Calculated properties

Calculations on CoNiIn in P3m1 (+3% (0001) biaxial strain, out-of-plane dimension fixed) with DFT-PBE yield a density of electronic states g(E) within roughly 0.2 eV on either side of the Fermi level of 1.022 states/eV per atom, a spin polarization near the Fermi level of -50.41 % and a maximum atom-resolved spin moment of 1.173 μB.

With SevenNet-l3i5 (machine-learned potential), we obtain for ScGe₂TaO₆ in P4/mmm (remark: without LO-TO splitting) a highest Γ-point phonon frequency of 782 cm⁻¹.